Calculated properties

| Formula | Space group | Method | Remark | Surface energy per unit area [J/m^2] |
|---|---|---|---|---|
| KBa3Ti2Nb2O12(1 1 0) slab | P-4m2 | r2SCAN meta-GGA | - | 1.09 |
| CaZnSnP2(10-11) slab | P63mc | r2SCAN+rVV10 | may be polar | 0.93 |